{"compound": "YScTa2O8", "space_group": "C2", "method": "DFT (LDA)", "lowest ω_opt(Γ) (< 0 if imaginary) [cm⁻¹]": 120.0}
{"compound": "AlNb3 intermetallic", "space_group": "Fm-3m", "method": "PET-MAD-S 1.6 (machine-learned potential)", "lowest ω_opt(Γ) (< 0 if imaginary) [cm⁻¹]": 131.1}
{"compound": "W3TiSi5", "space_group": "Cm", "method": "SevenNet-l3i5 (machine-learned potential)", "lowest ω_opt(Γ) (< 0 if imaginary) [cm⁻¹]": 81.03}
{"compound": "ordered ZnS0.5Se0.5", "space_group": "P3m1", "system": "+2% biaxial strain in the (0001) plane, other dimensions held", "method": "DFT-PBE", "lowest ω_opt(Γ) (< 0 if imaginary) [cm⁻¹]": 62.29}
{"compound": "ordered Mg0.5Cd0.5S", "space_group": "R3m", "system": "+3% biaxial strain in the (10-10) plane", "method": "DFT-PBEsol", "lowest ω_opt(Γ) (< 0 if imaginary) [cm⁻¹]": 59.95}
{"compound": "tantalum niobium carbide (TaNb6C7)", "space_group": "P-6m2", "method": "PET-MAD-S 1.6 (machine-learned potential)", "lowest ω_opt(Γ) (< 0 if imaginary) [cm⁻¹]": 23.71}
{"compound": "Ti3Mo3Al2C4", "space_group": "P-3m1", "method": "PET-MAD-S 1.6 (machine-learned potential)", "lowest ω_opt(Γ) (< 0 if imaginary) [cm⁻¹]": 65.66}
{"compound": "cubic TiBaO3", "method": "DFT-PBEsol", "lowest ω_opt(Γ) (< 0 if imaginary) [cm⁻¹]": -198.0, "one-third of the trace of the high-frequency dielectric tensor": 6.796, "long-wavelength index of refraction (isotropic average)": 2.607, "signed birefringence (nε − nω)": 0.000, "measured": "refractive index 2.4 (cubic perovskite, single crystal); TiBaO3 (P4mm): electronic permittivity 5.4; TiBaO3 (tetragonal, P4mm): size of the birefringence 0.072 (single crystal, at 546.1 nm)"}
{"compound": "elpasolite YLiCs2Cl6", "system": "at 6 GPa", "method": "DFT-r2SCAN", "lowest ω_opt(Γ) (< 0 if imaginary) [cm⁻¹]": 65.20, "one-third of the trace of the high-frequency dielectric tensor": 3.137}
{"compound": "NbZrSiGe", "space_group": "Pmm2", "method": "PET-MAD-S 1.6 (machine-learned potential)", "lowest ω_opt(Γ) (< 0 if imaginary) [cm⁻¹]": 29.75}
{"compound": "ordered SnS1.25Se0.75", "space_group": "P3m1", "method": "PET-OMat-S+D3(BJ) (machine-learned potential)", "lowest ω_opt(Γ) (< 0 if imaginary) [cm⁻¹]": 17.81}
{"compound": "TiMoCo3Al3", "space_group": "R-3m", "method": "MACE-MPA-0 (machine-learned potential)", "lowest ω_opt(Γ) (< 0 if imaginary) [cm⁻¹]": -55.94}
{"compound": "B20 CoSi", "space_group": "P2_13", "system": "+0.5% biaxial strain in the (001) plane", "method": "GFN1-xTB (tight binding)", "lowest ω_opt(Γ) (< 0 if imaginary) [cm⁻¹]": 163.5}
{"compound": "hafnium tantalum silicide (HfTaSi4)", "space_group": "P2/c", "method": "MACE-MPA-0 (machine-learned potential)", "lowest ω_opt(Γ) (< 0 if imaginary) [cm⁻¹]": 89.36}
{"compound": "BAs", "space_group": "P6_3/mmc", "system": "+3% biaxial strain in the (0001) plane", "method": "DFT (LDA)", "lowest ω_opt(Γ) (< 0 if imaginary) [cm⁻¹]": 23.87}
{"compound": "CaFCl", "space_group": "P6_3/mmc", "system": "+2% biaxial strain in the (11-20) plane", "method": "DFT-PBE", "lowest ω_opt(Γ) (< 0 if imaginary) [cm⁻¹]": -34.03, "one-third of the trace of the high-frequency dielectric tensor": 2.886, "long-wavelength index of refraction (isotropic average)": 1.699, "measured": "unstrained CaFCl (rorisite, P4/nmm): refractive index 1.635 (at 589 nm, along c)"}
{"compound": "ordered CuIn0.5Al0.5O2", "space_group": "P-3m1", "method": "DFT (LDA)", "lowest ω_opt(Γ) (< 0 if imaginary) [cm⁻¹]": 36.56}
{"compound": "SiC", "space_group": "Amm2", "method": "DFT-PBEsol", "lowest ω_opt(Γ) (< 0 if imaginary) [cm⁻¹]": 174.3}
{"compound": "ZnLaPO", "space_group": "P4/nmm", "system": "-0.5% biaxial strain in the (100) plane", "method": "DFT-PBE", "lowest ω_opt(Γ) (< 0 if imaginary) [cm⁻¹]": 61.10}
{"compound": "YBaSiH", "space_group": "P-6m2", "method": "DFT-PBEsol", "lowest ω_opt(Γ) (< 0 if imaginary) [cm⁻¹]": 82.47}
{"compound": "wurtzite BeO", "system": "+1% uniaxial strain along [11-20]", "method": "DFT-PBEsol", "lowest ω_opt(Γ) (< 0 if imaginary) [cm⁻¹]": 322.8, "one-third of the trace of the high-frequency dielectric tensor": 3.125, "measured": "unstrained BeO (wurtzite, P63mc): electronic permittivity 3"}
{"compound": "KLaNb2O6", "space_group": "P4/mmm", "method": "MACE-MPA-0 (machine-learned potential)", "lowest ω_opt(Γ) (< 0 if imaginary) [cm⁻¹]": -51.54}
{"compound": "ordered PbS0.5Se0.5", "space_group": "R-3m", "system": "at 4.5 GPa", "method": "DFT (LDA)", "lowest ω_opt(Γ) (< 0 if imaginary) [cm⁻¹]": 69.49}
{"compound": "In3GaSe4", "space_group": "P3m1", "system": "-1% uniaxial strain along [0001]", "method": "PBE+D3(BJ)", "lowest ω_opt(Γ) (< 0 if imaginary) [cm⁻¹]": 19.30}